{"compound": "Hf2SnSiO8", "space_group": "Cmm2", "method": "LDA", "harmonic average of the effective mass of holes over crystal directions [m_e]": 1.973}
{"compound": "antifluorite K2O", "method": "PBE", "remark": "doubtful", "harmonic average of the effective mass of holes over crystal directions [m_e]": 4.321}
{"compound": "W3MoS2Se6", "space_group": "P3m1", "system": "-1.2% [11-20] uniaxial strain", "method": "PBE+D3(BJ)", "harmonic average of the effective mass of holes over crystal directions [m_e]": 1.064, "strain energy E_s [meV per atom]": 1.894, "uniaxial stress (tension positive) [GPa]": -2.540}
{"compound": "O3-LiCoO2", "system": "biaxially strained by -1.5% in the (11-20) plane", "method": "PBE", "remark": "doubtful", "harmonic average of the effective mass of holes over crystal directions [m_e]": 4.078}
{"compound": "In2Al2SbAs3", "space_group": "Pm", "method": "optB88-vdW", "remark": "doubtful", "harmonic average of the effective mass of holes over crystal directions [m_e]": 0.114}
{"compound": "InGaAsP", "space_group": "Cm", "system": "biaxially strained by -3% in the (010) plane", "method": "SCAN", "harmonic average of the effective mass of holes over crystal directions [m_e]": 0.146}
{"compound": "SnSi5C6", "space_group": "P31m", "method": "LDA", "harmonic average of the effective mass of holes over crystal directions [m_e]": 0.664}
{"compound": "Y2GeO5", "space_group": "C2/c", "system": "biaxially strained by +2.4% in the (100) plane", "method": "PBEsol", "harmonic average of the effective mass of holes over crystal directions [m_e]": 1.684, "strain energy E_s [meV per atom]": 5.471, "avg. in-plane stress (+ = tension) [GPa]": 2.792}